{"compound": "ordered ZnS0.5Te0.5", "space_group": "P3m1, #156", "system": "neutral tellurium on the sulfur site (TeS), 36-atom cell", "method": "GGA-PBEsol", "mean radial displacement of the defect's first coordination shell (positive outward) [Å]": 0.221, "maximum atomic displacement in the host lattice [Å]": 0.239}
{"compound": "CoNiSi4", "space_group": "P4/mmm, #123", "system": "neutral nickel on the silicon site (NiSi), 24-atom cell", "method": "GGA-PBEsol", "mean radial displacement of the defect's first coordination shell (positive outward) [Å]": -0.010, "maximum atomic displacement in the host lattice [Å]": 0.060}